First-principles data

When the (101) surface of ScZr2Zn3 (P4/mmm) (12.4 Å film) is calculated with SG4, the E_vac − EF is 3.52 eV.